First-principles data

compound; space group; case; functional; remark; result
N3Nb2V; Cm, #8; -; r²SCAN; -; "density 7.609 g/cm³; mean distance to the nearest neighbour 2.142 Å; lattice constant a 7.511 Å; lattice constant b 2.898 Å; lattice constant c 5.727 Å; β of the conventional cell 102.5 °"
Al4Ti2Zr; I4/mmm, #139; -; PBEsol+DMFT; -; "largest lasting moment of a d shell in the paramagnet 0.238 μB; largest instantaneous moment of a d shell 1.664 μB; mass enhancement of the quasiparticles 1.171"
RuSc4; I4/m, #87; -; r²SCAN+SOC; doubtful: it includes the strain energy of another functional's geometry; energy of formation -0.31 eV per atom
monoclinic AgCNS; -; at 12 GPa; MN15; -; calculated smallest direct gap 4.934 eV
In2Ga3P3As2; R3m; -; MACE-MPA-0 (machine-learned potential); -; lowest optical phonon at the zone centre (negative if imaginary) 38.92 cm⁻¹
AlCsS2; C2/c, #15; -; r²SCAN-L; -; energy of formation -1.53 eV per atom
Al6As3P2Sb; P-4m2, #115; -; HISS; -; calculated smallest direct gap 1.851 eV
Ga3La2Y; P4/mmm, #123; -; r²SCAN; without LO-TO splitting; top optical phonon 157 cm⁻¹
Co3Ir3Ni2Si4; I-42m; -; HSEsol; -; "density of states within about 0.4 eV of the Fermi level 0.426 states/eV per atom; shear modulus (Hill average) 75.97 GPa; Young's modulus (Hill average) 205.7 GPa; highest zone-centre vibration of the computed cell 438.9 cm⁻¹; Poisson's ratio (Hill average) 0.354; longitudinal speed of sound in a polycrystal 5.606 km/s"
Cl4In2NaTl; P2/m, #10; -; GGA-PBEsol; doubtful; hole mass (harmonic mean over directions) 0.318 m_e
AuPdSn; Pmn21; on the lattice of AuInSn; r²SCAN; -; "mean distance to the nearest neighbour 2.763 Å; mean distance from the Pd site to its 4 nearest neighbours 2.807 Å"
Cu3Ga2Zn; P4/mmm, #123; -; v2-sregTM; -; density of states within about 0.2 eV of the Fermi level 0.233 states/eV per atom
Cu2O4Si; I-42d, #122; -; MACE-MPA-0 (machine-learned potential); -; "shear modulus (Hill average) 26.42 GPa; Young's modulus (Hill average) 73.64 GPa; elastic constant C11 148.6 GPa; elastic constant C12 116.4 GPa; elastic constant C13 102.6 GPa; elastic constant C33 119.2 GPa"
Al2NP; R3m, #160; -; vdW-DF-C09; -; "elastic constant C44 49.68 GPa; Poisson's ratio (Hill average) 0.284; Vickers hardness (empirical estimate) 8.347 GPa; longitudinal speed of sound in a polycrystal 8.259 km/s; transverse speed of sound in a polycrystal 4.539 km/s; elastic Debye temperature 606.6 K"
O4Pb3Sr; Pm-3m, #221; -; LDA; -; "longitudinal speed of sound in a polycrystal 4.357 km/s; transverse speed of sound in a polycrystal 2.313 km/s; elastic Debye temperature 300.7 K"
ordered SnP0.5As0.5; R3m, #160; -; TM; -; energy of formation 0.03 eV per atom